First-principles data

[r²SCAN on HSE06 geometries] m-ZrO2, platinum substitutional on zirconium (PtZr), charge -1, spin 1/2, about C1 symmetry, nucleus: O with 1 Pt at 2.15 Å and 3 Zr at 2.16 to 2.39 Å, 2.15 Å from the atom with the most spin (remark: this charge is never the stable one; in a test radical the isotropic part was over 25% off the all-electron value): isotropic ¹⁷O hyperfine coupling a = -10.2 MHz, axial ¹⁷O hyperfine coupling b (A∥ = a + 2b) = -2.04 MHz